DFT results

r²SCAN run on ordered Ga0.375Al0.625P0.625As0.375 in Cm, no. 8, silicon substituting for gallium (site 3 of 3), sublattice concentration 1/6 finished: cell parameter a = 25.57 Å, b-axis lattice constant = 3.916 Å, lattice constant c = 6.803 Å, ⟨dNN⟩ (dopant site, 4-fold coordination) = 2.364 Å, lattice volume change on a per-atom basis = -0.541 %
r²SCAN run on In8Te3Se2S3 in Cm finished: cell parameter a = 7.205 Å, b-axis lattice constant = 4.160 Å, lattice constant c = 28.27 Å
r²SCAN run on Ba5Ga2Al3Sn in P-6m2, no. 187, cadmium substituting for gallium, sublattice concentration 1/6 finished: cell parameter a = 6.070 Å, lattice constant c = 11.11 Å, ⟨dNN⟩ (dopant site, 3-fold coordination) = 2.784 Å, lattice volume change on a per-atom basis = 1.897 %
r²SCAN run on La2Ir4CuGa3 in P-4m2 finished: cell parameter a = 4.243 Å, lattice constant c = 10.33 Å
PBEsol run on Ru4Co7Ni in P3m1, no. 156, platinum substituting for ruthenium (site 4 of 4), dopant: Pt, 25% (remark: doubtful) finished: cell parameter a = 2.588 Å, lattice constant c = 24.20 Å, ⟨dNN⟩ (dopant site, 12-fold coordination) = 2.649 Å, lattice volume change on a per-atom basis = 1.731 %
r²SCAN run on Fe5Ga3 in Cmmm, no. 65 finished: cell parameter a = 7.439 Å, b-axis lattice constant = 7.639 Å, lattice constant c = 3.570 Å
PBEsol run on ordered Nb2W0.5Mo0.5 in P2/m, no. 10 finished: cell parameter a = 4.534 Å, b-axis lattice constant = 4.544 Å, lattice constant c = 5.366 Å, calculated density = 10.79 g/cm3, mean nearest-neighbour distance = 2.761 Å, average nearest-neighbor distance around W (CN = 8) = 2.765 Å
HSE06 run on strontium dialuminate in C2/c, no. 15, indium substituting for aluminum (site 1 of 2), sublattice concentration 1/16 finished: cell parameter a = 13.19 Å, b-axis lattice constant = 9.113 Å, lattice constant c = 5.573 Å, ⟨dNN⟩ (dopant site, 4-fold coordination) = 2.040 Å, lattice volume change on a per-atom basis = 2.011 %
r²SCAN run on Ba6PtS5 in C2/m, no. 12 finished: cell parameter a = 7.862 Å, b-axis lattice constant = 13.62 Å, lattice constant c = 7.862 Å
r²SCAN run on Y5AuSe4 in I4/m, no. 87, zirconium substituting for yttrium (next to 2 Au and 4 Se), sublattice concentration 1/20 finished: cell parameter a = 9.149 Å, lattice constant c = 5.805 Å, ⟨dNN⟩ (dopant site, 6-fold coordination) = 2.836 Å, lattice volume change on a per-atom basis = -0.929 %
HSE06 run on Y2ScAlO6 in P21/c, no. 14, lutetium substituting for yttrium, sublattice concentration 1/8 finished: cell parameter a = 5.275 Å, b-axis lattice constant = 5.533 Å, lattice constant c = 9.242 Å, ⟨dNN⟩ (dopant site, 8-fold coordination) = 2.416 Å, lattice volume change on a per-atom basis = -0.266 %
r²SCAN run on SrLaPd2As2 in P-3m1, no. 164 finished: cell parameter a = 4.345 Å, lattice constant c = 8.475 Å, calculated density = 7.061 g/cm3, mean nearest-neighbour distance = 2.764 Å, minimum interatomic distance = 2.509 Å